## MoTa₃ (100) surface [I4/mmm], d_slab = 11.5 Å
DFT-HSE06 results
density of states N(E) averaged over approximately EF ± 0.2 eV: 0.866 states/eV per atom

## AsAuBa₂ [Immm]
DD-RSH-CAM results
computed bandgap energy: 0.77 eV

## AgCu₃V₆ [Amm2]
PET-OMat-S (machine-learned potential) results
shear sound speed (polycrystalline): 2.597 km/s
Debye temperature derived from elastic moduli: 365.7 K

## Cu₂TaTi₃ [P4/mmm]
DFT-r2SCAN results
remark: doubtful: this method may have relaxed the cell to another structure than the given one
bulk modulus K: 144 GPa